crystal	case	method	remark	lowest segregation energy, referenced to a substitutional site in bulk TiSi2 (negative values favour segregation) [eV]
W on the Ti site at the (011) twin boundary in C54 TiSi2	one solute atom per 1.13 nm², with a the shortest axis and c the longest	r2SCAN meta-GGA	not checked against measurements	0.09